First-principles data

1. baddeleyite-type hafnium oxide, Nb atom occupying a Hf lattice site complexed with a H interstitial defect, charge -1, spin 1/2, about C1 symmetry, nucleus: H with 1 Nb at 1.76 Å and 1 Hf at 2.26 Å, part of the defect, 1.76 Å from the atom with the most spin: HSE06 hybrid DFT eigenvalue of A(¹H) closest to zero -25.0 MHz, ¹H A-tensor principal component of second-largest magnitude -51.7 MHz, largest-magnitude eigenvalue of A(¹H) -53.4 MHz